DFT results

clean AlN(10-10) slab, surface Al atom (bonded to 3 N, and to C of the adsorbate; 0.1 Å below the adsorbate-free surface's top heavy atom) beside intact adsorbed MgCp2, adsorbed at an areal density of 1.08/nm²; r2SCAN ΔSCF on r2SCAN+rVV10 geometries (remark: its lab check passed, but had no case like this; partly dissociated, with a bond stretched by over 18%; its calibration, in a metal, may not carry over); Al 2p3/2 core-level binding energy (CLBE, from the surface's pre-adsorption vacuum level, aligned to one measured peak): 78.35 eV